First-principles data

Task: estimate the rev-vdW-DF2 result for the reaction Ir(cyclo[CCH2CH2CHCHCH2CH2CH])(MeCp)* → Ir(MeCp)* + cyclo[CCH2CH2CHCHCH2CH2CH]* on Ir(111) precovered with 3.7 N per nm² (1.61 nm² cell) (remark: this method missed its lab check on clean surfaces' barriers; DFT didn't follow the whole path; the clean surface's cell may differ in width; the clean surface's value is doubtful).
Answer: E$_{TS}$(covered) − E$_{TS}$(clean), both relative to the gas phase 0.83 eV

Task: estimate the rev-vdW-DF2 result for the reaction Rh(EtCp)(chd)* → Rh(cyclo[C(CHCH3)CHCHCHCH])(chd)* + H* on Rh(211) precovered with 1.1 (EtCp) per nm² (1.78 nm² cell, chd: 1,3-cyclohexadiene) (remark: this method missed its lab check on clean surfaces' barriers; DFT didn't follow the whole path; it binds differently on the clean surface).
Answer: E$_{TS}$(covered) − E$_{TS}$(clean), both relative to the gas phase 0.32 eV

Task: estimate the optB88-vdW//rev-vdW-DF2 result for the reaction Ni(dmap)2* → Ni(CH3N(CH3)CHCH(CH3)O)(dmap)* + H* on Ni/Si-terminated NiSi(111) precovered with 1.3 dmap per nm² (1.54 nm² cell, dmap: 1-dimethylamino-2-propoxide) (remark: the same calculation in rev-vdW-DF2 missed its lab check on clean surfaces' barriers; the clean surface was searched harder than the layer; further bonds break past the saddle).
Answer: E$_{TS}$(covered) − E$_{TS}$(clean), both relative to the gas phase -0.29 eV

Task: estimate the rev-vdW-DF2 result for SiHCl$_{3}$(ads) → SiCl$_{3}$(ads) + H(ads) on Mo$_{3}$Si(110) (Si termination, O precoverage 16.3 nm⁻²) (1.35 nm² cell) (remark: this method missed its lab check on clean surfaces' barriers; the surface itself rearranges; counts from the reactant's rearranged layer; the top may be too high, as its layer is in a higher form than the reactant's; the search may have missed a lower arrangement of the layer; may include a further rebuilding of the surface; only an estimate, as no saddle converged; it binds differently on the clean surface; the clean surface's value is doubtful).
Answer: E$_{TS}$(covered) − E$_{TS}$(clean), both relative to the gas phase 1.30 eV

Task: estimate the r²SCAN+rVV10//rev-vdW-DF2 result for the dissociation of adsorbed CH$_{3}$CH(CH$_{3}$)OH into adsorbed CH$_{3}$C(CH$_{3}$)OH and H on Mo(110) with 2.3 preadsorbed Cp ligands per nm² (1.75 nm² cell) (remark: the same calculation in rev-vdW-DF2 missed its lab check on clean surfaces' barriers; the clean surface's cell may differ in width).
Answer: E$_{TS}$(covered) − E$_{TS}$(clean), both relative to the gas phase 0.34 eV

Task: estimate the rev-vdW-DF2 result for the SiH$_{2}$I$_{2}$* → SiH$_{2}$I* + I* step on Si-terminated C54-TiSi$_{2}$(111) at an I precoverage of 5.9 nm⁻² (1.36 nm² cell) (remark: this method missed its lab check on clean surfaces' barriers; the layer has a lower arrangement that the search missed; the surface itself rearranges; the clean surface was searched harder than the layer; it binds differently on the clean surface).
Answer: E$_{TS}$(covered) − E$_{TS}$(clean), both relative to the gas phase 0.94 eV

Task: estimate the rev-vdW-DF2 result for the reaction Ru(cymene)(tmm)* → Ru(CH2C(CH)CH2)(cymene)* + H* on Ru(0001) precovered with 7.5 O per nm² (1.59 nm² cell, cymene: p-cymene, tmm: trimethylenemethane) (remark: this method missed its lab check on clean surfaces' barriers; the clean surface's value is doubtful).
Answer: E$_{TS}$(covered) − E$_{TS}$(clean), both relative to the gas phase 0.18 eV

Task: estimate the r²SCAN+rVV10//rev-vdW-DF2 result for the reaction Ru(chd)(CO)3* → Ru(cyclo[CH2CHCHCHCHCH])(CO)3* + H* on Al-terminated RuAl(100) precovered with 14.9 Al per nm² (1.61 nm² cell, chd: 1,3-cyclohexadiene) (remark: the same calculation in rev-vdW-DF2 missed its lab check on clean surfaces' barriers; the layer is metastable; it binds differently on the clean surface).
Answer: E$_{TS}$(covered) − E$_{TS}$(clean), both relative to the gas phase 0.96 eV

Q: What does rev-vdW-DF2 give for Co(CH$_{2}$CHCH$_{2}$)(CO)$_{3}$* + H* → Co(CO)$_{3}$* + CH$_{3}$CHCH$_{2}$* at the Si-terminated (111) facet of CoSi$_{2}$ with 8.1 H per nm² already preadsorbed (1.49 nm² cell) (remark: this method missed its lab check on clean surfaces' barriers; the layer has a lower arrangement that the search missed; the barrier may be far too high, as the path may not begin at the reactant's lowest pose; the clean surface's value is doubtful; only an estimate, as no saddle converged; it binds differently on the clean surface; the clean surface's cell may differ in width)?
A: The E$_{TS}$(covered) − E$_{TS}$(clean), both relative to the gas phase is 0.11 eV.